Simulation summary

formula & system & method & remark & ¹⁷O quadrupolar coupling constant C_Q [MHz] \\
\hline
InGaZnO₄ (amorphous, low density, 4.75 g/cm³) & O atom (bonded to 1 In and 3 Zn; 3.25 Å from the defect) at interstitial H (charge +1; as a hydroxyl; nearest metals In at 2.6 Å, In at 2.6 Å, Zn at 2.8 Å, In at 2.8 Å and Zn at 3.0 Å) & LAK on r²SCAN geometries & such values missed their lab check; a learned potential made the glass & 1.53 \\